{"compound": "adsorbate-free Co(0001)", "system": "surface Co atom (bonded to H and 9 Co, and to N of the adsorbate; 0.2 Å above the adsorbate-free surface's top heavy atom) beside the adsorbed product of the step NMe2* → MeN=CH2* + H* (earlier: NMe2 is adsorbed alone), coverage 1.19 per nm²", "method": "PBEsol ΔSCF on r2SCAN+rVV10 geometries", "remark": "its lab check passed, but had no case like this; its calibration, in a metal, may not carry over; the product may have lower forms; about the mean of a spin-split line", "core-level Co 2p3/2 binding energy (from the Fermi level, calibrated to one measured line) [eV]": 778.27}